Simulation summary

Al2AsSb [P-4m2] | rSCAN | effective mass of electrons: 0.18 m₀
ZnTe [F-43m, no. 216], -0.5% (110) biaxial strain | RPBE | effective mass of electrons: 0.10 m₀; vs observed: unstrained ZnTe (F-43m): electron mass 0.124 m_e
Mg2ZnO3 [I4/mmm], +1.5% biaxial strain in the (001) plane | PBE | effective mass of electrons: 0.29 m₀
GaAgS2 [I-42d, no. 122], at the lattice parameters of AgGaSe2 | PBE | effective mass of electrons: 0.10 m₀
ordered Mg0.5Zn0.5Se [P3m1, no. 156] | PBE | effective mass of electrons: 0.14 m₀
ordered AlP0.75As0.25 [P-4m2, no. 115] | PBE | effective mass of electrons: 0.31 m₀
TiSi3C4 [P-4m2, no. 115], -2% (001) biaxial strain | PBE (remark: doubtful) | effective mass of electrons: 0.76 m₀
tetragonal SiS2 [I-42d], on the lattice of GeS2 | AM05 | effective mass of electrons: 0.56 m₀
Sc2InN3 [I4/mmm] | LDA (remark: doubtful) | effective mass of electrons: 0.28 m₀
rutile MgF2, +1% strain applied along the [001] axis | LAK | effective mass of electrons: 0.52 m₀
zinc-blende AlP [F-43m, no. 216] | PBEsol | effective mass of electrons: 0.32 m₀
AlGaSc2N4 [R3m, no. 160] | PBE | effective mass of electrons: 0.39 m₀
Al2InSb3 [I-4m2, no. 119] | SCAN | effective mass of electrons: 0.06 m₀
TaKO3 [Pm-3m, no. 221], at 20 GPa | LDA | effective mass of electrons: 0.36 m₀; vs observed: TaKO3 (perovskite, Pm-3m) at ambient pressure: electron mass 0.8 m_e (density-of-states, Seebeck coefficient)
MgGeO2 [R-3m] | LDA+U | effective mass of electrons: 0.51 m₀
rhombohedral Al4C3 [R-3m, no. 166], at 5 GPa | PBE | effective mass of electrons: 0.35 m₀